With r2SCAN+rVV10, we obtain for dichlorobis(cyclopentadienyl)hafnium adsorbed on methylated a-SiO<sub>2</sub> representing SiOCH, with surface densities of 2.8 nm⁻² for Si-CH<sub>3</sub> and 1.4 nm⁻² for OH (surface cell area 1.45 nm²) (remark: one patch of a glass that a learned potential made; the slab may have a lower form) a Δμ per cell on adsorption (positive for positive end outward) of -0.15 e Å, a zero-point vibrational energy correction to E<sub>ads</sub> of 0.03 eV and a harmonic ΔS of adsorption at 250 °C and 1 bar of -200 J/(mol K).